Computed values

- LaVOSe$_2$ (C2/m, no. 12), cobalt substitutional on vanadium (12-fold site), 1/6 substitution: SOGGA (remark: doubtful: it includes the strain energy of another functional's geometry) energy of substitution 2.3 eV